First-principles data

* Sc5Ta5Ge6 (Pm): r2SCAN meta-GGA a-axis lattice constant 7.754 Å, unit-cell parameter b 5.433 Å, length of lattice vector c 7.775 Å, lattice angle β of the conventional cell 119.3 degrees
* wurtzite HgTe(11-20) (P6_3mc), thickness t = 4.6 Å: HSE06 hybrid DFT E_vac − E_CBM 3.3 eV [lab value: HgTe (F-43m): electron affinity = 5.5 eV]